First-principles data

1. AlB2-type MnB2 (P6/mmm): r2SCAN+D3 longitudinal sound velocity 8.90 km/s, transverse acoustic velocity 5.62 km/s, Debye temp. 918 K [lab value: Debye temperature = 630 K (calorimetric, low-temperature heat capacity)]
2. zinc-blende GaSb (F-43m): revPBE+D3 longitudinal sound velocity 4.11 km/s, transverse acoustic velocity 2.36 km/s, Debye temp. 254 K [lab value: longitudinal speed of sound = 4.3 km/s, transverse speed of sound = 2.52 km/s, Debye temperature = 265 K (bulk value)]